Calculated properties

Calculations on W5V4Ta (No. 123) with GGA-PBEsol yield a density of states within about 0.2 eV of the Fermi energy of 0.769 states/eV per atom, a modulus of rigidity (Hill average) of 71.44 GPa, a Hill Young's modulus EH of 196.5 GPa, a stiffness matrix element C11 of 391.9 GPa, a stiffness matrix element C12 of 192.3 GPa and a stiffness matrix element C13 of 199.4 GPa. With SevenNet-0 (machine-learned potential), we obtain for GaScB2O6 (No. 148) a wavenumber of the lowest-lying optical phonon at the Brillouin zone centre (negative if imaginary) of 197.5 cm-1.